Calculated properties

According to r2SCAN+rVV10, In2Zn3N4 [P6_3/mmc, #194] has a formation energy of 0.0 eV/atom.
According to r2SCAN meta-GGA, Li3MoO5H [P-1, #2] has a formation energy of -2.1 eV/atom.
At the r2SCAN+rVV10 level, BiSc3O6 [Pcca] shows a formation energy of -3.2 eV/atom.
According to r2SCAN+rVV10, Bi [P6/mmm] has a formation energy of 0.1 eV/atom.
According to r2SCAN meta-GGA, TiPt3 [P63/mmc] has a formation energy of -0.9 eV/atom.
According to r2SCAN+rVV10, Mg3CuSbF5 [Pmn2_1, #31] has a formation energy of -2.9 eV/atom.
At the r2SCAN meta-GGA level, AuRb [Fm-3m, #225] shows a formation energy of -0.3 eV/atom.
At the r2SCAN+rVV10 level, NaMgAlIrO6 [P312] shows a formation energy of -1.9 eV/atom.
According to r2SCAN+rVV10, SrC3 [Pm, #6] has a formation energy of -0.1 eV/atom.
According to r2SCAN+rVV10, B2SeS2 [C2/c, #15] has a formation energy of -0.4 eV/atom.
According to r2SCAN meta-GGA, Pt3Zn5Sn2 [I-43m] has a formation energy of -0.4 eV/atom.
At the r2SCAN meta-GGA level, TiGe [Pnma] shows a formation energy of -0.6 eV/atom.
At the r2SCAN meta-GGA level, Ga4Si [C2/m, #12] shows a formation energy of 0.1 eV/atom.
According to r2SCAN+U+rVV10, VSnMnO6 [Pca2_1, #29] has a formation energy of -2.1 eV/atom.
At the r2SCAN meta-GGA level, NbSnBaN3 [Pna2_1, #33] shows a formation energy of -0.9 eV/atom.
At the r2SCAN meta-GGA level, CdCaSe2 [Pmn2_1, #31] shows a formation energy of -1.5 eV/atom.
According to r2SCAN meta-GGA, Sc2MoN4 [Pnma] has a formation energy of -1.4 eV/atom.
At the r2SCAN+U level, Mn2Ni3MgO8 [Imm2, #44] shows a formation energy of -1.8 eV/atom.
At the optB86b-vdW level, AlScZnMgS5 [P3m1, #156] shows a formation energy of -1.4 eV/atom.
According to r2SCAN+U, natisite-type VLi2SiO5 has a formation energy of -2.7 eV/atom.
According to r2SCAN meta-GGA, PdCa2Te [Cmcm, #63] has a formation energy of -1.2 eV/atom.
According to r2SCAN meta-GGA, Pt9Si [Pmma, #51] has a formation energy of -0.1 eV/atom.
According to r2SCAN+U, RhAlO3 [R3c, #161] (no spin) has a formation energy of -2.2 eV/atom.
According to DFT-LDA, CuPd5Ni4 [P4/mmm, #123] has a formation energy of 0.0 eV/atom.
According to r2SCAN+rVV10, TcClF3 [P-1, #2] has a formation energy of -2.0 eV/atom.
At the r2SCAN meta-GGA level, RuW2Si3 [P2_12_12_1, #19] shows a formation energy of -0.3 eV/atom.
According to r2SCAN meta-GGA, MoGaYO6 [P2_12_12_1, #19] has a formation energy of -2.6 eV/atom.
At the r2SCAN+rVV10 level, HgAuAs [Imma, #74] shows a formation energy of 0.0 eV/atom.
At the HSE06 hybrid DFT level, CdSrSb2O7 [Imma, #74] shows a formation energy of -1.8 eV/atom.
At the r2SCAN meta-GGA level, HfWO5 [P-1] shows a formation energy of -2.9 eV/atom.
According to r2SCAN+rVV10, NbO4C [R-3m, #166] has a formation energy of -1.9 eV/atom.
According to r2SCAN meta-GGA, Sr5As3 [C2/m] has a formation energy of -1.3 eV/atom.